Calculated properties

According to optB86b-vdW, rhombohedral SrMg4Sb2Te2 (R-3m) has a calculated density of 4.43 g/cm³ and an E_compound − E_competing phases of 39 meV/atom.
According to r2SCAN+rVV10, from the Fermi surface, triclinic CsW4S8 (P-1) has a mean plasma frequency of 1.54 eV.
According to r2SCAN, rhombohedral Mg2Pd5HgTl2 (R-3m) has a calculated density of 11.40 g/cm³, an E_compound − E_competing phases of 50 meV/atom, a cohesive energy of the solid of 3.26 eV per atom and a total DOS at the Fermi energy of 0.37 per eV per atom.
At the r2SCAN level, hexagonal Zr3CoIr2Sn3 (P-62m) shows a calculated density of 10.67 g/cm³, an E_compound − E_competing phases of 13 meV/atom, a cohesive energy of the solid of 5.79 eV per atom and a total DOS at the Fermi energy of 0.15 per eV per atom.